Relaxed structures from a DFT study of the gas-phase insertion NiCl2 + SiF2 → Ni(SiClF2)Cl

They can include metastable forms and fragments. Learned potentials proposed many of the starting structures.

A free molecule (2 Cl, 2 F, 1 Ni and 1 Si atoms, singlet), relaxed in ωB97X-D3(BJ):
6
pbc="F F F"
Ni 0.632 1.239 -0.36
Cl 2.125 0.643 -1.632
F -1.442 -1.246 -0.609
Si -0.327 -0.485 0.204
F 0.127 -1.479 1.339
Cl -1.115 1.328 1.058

A free molecule (2 Cl, 2 F, 1 Ni and 1 Si atoms, triplet), relaxed in ωB97X-D3(BJ):
6
pbc="F F F"
Ni 1.407 0.785 -0.046
Cl 2.816 1.28 1.434
F -0.581 -1.763 0.409
Si -0.629 -0.296 -0.206
F -1.788 0.477 0.564
Cl -1.225 -0.483 -2.155

An intermediate (2 Cl, 2 F, 1 Ni and 1 Si atoms, triplet), relaxed in ωB97X-D3(BJ):
6
pbc="F F F"
Ni 0.903 0.761 -0.767
Cl 1.766 2.663 -0.877
Cl -0.239 -1.146 -1.437
F -0.035 -1.667 1.549
Si -0.419 -0.41 0.658
F -1.976 -0.201 0.875

The reactants' complex (2 Cl, 2 F, 1 Ni and 1 Si atoms, triplet), relaxed in ωB97X-D3(BJ):
6
pbc="F F F"
Ni -0.508 0.424 0.597
Cl -1.264 1.784 1.999
Cl -1.047 -1.542 -0.468
F 1.388 -0.515 0.421
Si 1.069 -0.855 -1.229
F 0.362 0.705 -1.32
